Calculated properties

- Mg$_2$AuAl$_3$ [P6$_3$/mmc]: r²SCAN electric field gradient V$_{zz}$ at Mg -0.50 ×10²¹ V/m², quadrupole asymmetry parameter for magnesium 0.00, magnitude of C$_Q$(Mg) 2.43 MHz, position of the highest-frequency peak in the magnesium NQR spectrum 0.728 MHz, electric field gradient V$_{zz}$ at Al 0.54 ×10²¹ V/m², quadrupole asymmetry parameter for aluminum 0.62
- Sr$_6$TeS$_4$ [Cmcm]: r2SCAN+rVV10 electric field gradient V$_{zz}$ at Te -11.1 ×10²¹ V/m², quadrupole asymmetry parameter for tellurium 0.94
- Y$_5$Ru$_2$Bi [I4/mcm]: r²SCAN electric field gradient V$_{zz}$ at Ru -6.93 ×10²¹ V/m², quadrupole asymmetry parameter for ruthenium 0.48, magnitude of C$_Q$(Ru) 77.1 MHz, position of the highest-frequency peak in the ruthenium NQR spectrum 22.2 MHz, electric field gradient V$_{zz}$ at Bi 0.77 ×10²¹ V/m², quadrupole asymmetry parameter for bismuth 0.00
- CaSnV$_2$O$_8$ [C2/m]: r²SCAN electric field gradient V$_{zz}$ at V 1.54 ×10²¹ V/m², quadrupole asymmetry parameter for vanadium 0.02, magnitude of C$_Q$(V) 1.94 MHz, position of the highest-frequency peak in the vanadium NQR spectrum 0.416 MHz
- Ba5In2Al2IrO13Cl [P63/mmc]: r²SCAN electric field gradient V$_{zz}$ at In 0.73 ×10²¹ V/m², quadrupole asymmetry parameter for indium 0.00, magnitude of C$_Q$(In) 13.7 MHz, position of the highest-frequency peak in the indium NQR spectrum 2.28 MHz, electric field gradient V$_{zz}$ at Al -1.59 ×10²¹ V/m², quadrupole asymmetry parameter for aluminum 0.00
- Fr$_3$InBi$_2$ [Ibam]: r2SCAN+rVV10 electric field gradient V$_{zz}$ at In 0.32 ×10²¹ V/m², quadrupole asymmetry parameter for indium 0.78, magnitude of C$_Q$(In) 5.90 MHz, position of the highest-frequency peak in the indium NQR spectrum 0.933 MHz, electric field gradient V$_{zz}$ at Bi -59.0 ×10²¹ V/m², quadrupole asymmetry parameter for bismuth 0.18
- Fr$_2$RbCmF$_6$ [Fm$\bar{3}$m]: r²SCAN electric field gradient V$_{zz}$ at Fr 0.00 ×10²¹ V/m², electric field gradient V$_{zz}$ at Rb 0.00 ×10²¹ V/m², Cm EFG Vzz 0.00 ×10²¹ V/m², electric field gradient V$_{zz}$ at F -0.172 ×10²¹ V/m², quadrupole asymmetry parameter for fluorine 0.00
- double perovskite Sr$_2$YIrO$_6$ [P2$_1$/c]: r²SCAN electric field gradient V$_{zz}$ at Sr -4.16 ×10²¹ V/m², quadrupole asymmetry parameter for strontium 0.59, magnitude of C$_Q$(Sr) 30.7 MHz, position of the highest-frequency peak in the strontium NQR spectrum 4.97 MHz, electric field gradient V$_{zz}$ at Y 0.80 ×10²¹ V/m², quadrupole asymmetry parameter for yttrium 0.77
- HfNbMnFe [P4mm]: r²SCAN electric field gradient V$_{zz}$ at Hf -1.88 ×10²¹ V/m², quadrupole asymmetry parameter for hafnium 0.00, magnitude of C$_Q$(Hf) 153 MHz, position of the highest-frequency peak in the hafnium NQR spectrum 32.8 MHz, electric field gradient V$_{zz}$ at Nb 1.30 ×10²¹ V/m², quadrupole asymmetry parameter for niobium 0.00
- Ca$_8$Pd$_2$In [C2/m]: r²SCAN electric field gradient V$_{zz}$ at Pd -1.80 ×10²¹ V/m², quadrupole asymmetry parameter for palladium 0.34, magnitude of C$_Q$(Pd) 28.7 MHz, position of the highest-frequency peak in the palladium NQR spectrum 8.43 MHz, electric field gradient V$_{zz}$ at In -1.26 ×10²¹ V/m², quadrupole asymmetry parameter for indium 0.96
- Y4Ni3Al16 [P4/mmm]: r²SCAN electric field gradient V$_{zz}$ at Y -2.51 ×10²¹ V/m², quadrupole asymmetry parameter for yttrium 0.98
- BiRhTe [P2$_1$3]: r²SCAN electric field gradient V$_{zz}$ at Bi 74.3 ×10²¹ V/m², quadrupole asymmetry parameter for bismuth 0.00, magnitude of C$_Q$(Bi) 759 MHz, position of the highest-frequency peak in the bismuth NQR spectrum 126 MHz, electric field gradient V$_{zz}$ at Rh -3.95 ×10²¹ V/m², quadrupole asymmetry parameter for rhodium 0.00